Ag$_4$O$_3$ (space group I4$_1$/amd)
functional: DFT (r2SCAN)
remark: without LO-TO splitting
maximum zone-center phonon frequency (no LO-TO splitting): 527 cm⁻¹

RbLiZrF$_6$ (space group P312), using the CsLiZrF$_6$ cell parameters
functional: DFT (r2SCAN)
remark: without LO-TO splitting
maximum zone-center phonon frequency (no LO-TO splitting): 566 cm⁻¹

ordered In$_{0.2}$Al$_{0.8}$P$_{0.6}$As$_{0.4}$ (space group Imm2)
functional: DFT (r2SCAN)
remark: without LO-TO splitting
maximum zone-center phonon frequency (no LO-TO splitting): 444 cm⁻¹

Al$_3$B$_4$N$_7$ (space group R3m), P = 10 GPa
functional: DFT-PBEsol
remark: without LO-TO splitting
maximum zone-center phonon frequency (no LO-TO splitting): 1257 cm⁻¹

HfZrIn (space group P4/nmm), -2.4% biaxial strain in the (110) plane
functional: DFT-PBEsol
remark: without LO-TO splitting
maximum zone-center phonon frequency (no LO-TO splitting): 212 cm⁻¹

AsPTe$_3$ (space group Cm)
functional: r2SCAN+D3(BJ)
remark: without LO-TO splitting
maximum zone-center phonon frequency (no LO-TO splitting): 292 cm⁻¹

Rb$_2$NaInF$_6$ (space group I4/m)
functional: DFT-PBEsol
remark: without LO-TO splitting
maximum zone-center phonon frequency (no LO-TO splitting): 497 cm⁻¹

ordered Mg$_{0.25}$Zn$_{0.75}$S$_{0.5}$Se$_{0.5}$ (space group Amm2)
functional: DFT (r2SCAN)
remark: without LO-TO splitting
maximum zone-center phonon frequency (no LO-TO splitting): 354 cm⁻¹